Simulation summary

When an atomically thin sheet of Ta₂PdS₆ (isotropic in-plane strain of +1.5%) is calculated with PBE, the density of states within about 0.2 eV of the Fermi level is 0.090 states/eV per atom, the energy relative to the unstrained cell is 5.182 meV/atom and the mean in-plane stress, positive in tension is 1.703 N/m.
We ran optB88-vdW on PtPbSi (F4̄3m) and found that its density of states within about 0.2 eV of the Fermi level is 0.407 states/eV per atom and its mean Fermi velocity is 8.192 10⁵ m/s.
When ClF3 (Cmc21) is calculated with HSE06@PBE, the calculated smallest direct gap is 4.786 eV.
When nickel aluminum oxide spinel (-1.5% [110] uniaxial strain) is calculated with rigid-ion Morse (force field), the energy relative to the unstrained cell is 1.573 meV/atom and the uniaxial stress, positive in tension is -3.607 GPa.
When AgAu2Sn (F-43m) is calculated with PBEsol, the formation energy is 0.0 eV per atom.
We ran revPBE on tantalum mononitride (P6₃/mmc) and found that its density of states within about 0.2 eV of the Fermi level is 0.259 states/eV per atom and its mean Fermi velocity is 4.788 10⁵ m/s.
When RbCuTiN₂ (P4̄m2) is calculated with PET-OMAD-S (machine-learned potential), the lowest optical phonon at the zone centre (negative if imaginary) is 63.84 cm⁻¹.
When magnesium sulphide (P6₃mc) ((112̄0)-plane biaxial strain: -0.75%) is calculated with PBEsol, the lowest optical phonon at the zone centre (negative if imaginary) is 58.69 cm⁻¹, the mean electronic relative permittivity is 4.147 and the long-wavelength refractive index (mean over directions) is 2.036. In experiments on unstrained MgS (halite structure, Fm-3m), the refractive index is 2.27 (at 589 nm). In experiments on unstrained MgS (rock salt, Fm-3m), the electronic permittivity is 5.1.
When CdSn₃O₄ (P4mm) is calculated with LDA, the calculated smallest direct gap is 1.197 eV.
We ran EAM (force field) on nickel trialuminide (R3̄m) (uniaxial strain ∥ [0001]: +1.5%, transverse dimensions constant) (remark: doubtful: it relaxed to a cell whose proportions differ from the given one's by over 8%) and found that its energy relative to the unstrained cell is 1.760 meV/atom and its uniaxial stress, positive in tension is 2.530 GPa.
We ran PBE on Mn₇FeNi₈ (Fmmm) (-0.5% [100] uniaxial strain) and found that its lattice constant a is 5.640 Å, its lattice constant b is 11.34 Å, its lattice constant c is 12.33 Å, its density is 7.660 g/cm³, its mean distance to the nearest neighbour is 2.511 Å and its shortest distance from Ni to its first shell of neighbours is 2.503 Å.
We ran PBE+U on LuMn₄Cu₃O₁₂ (Im3̄) and found that its formation energy is -1.8 eV per atom.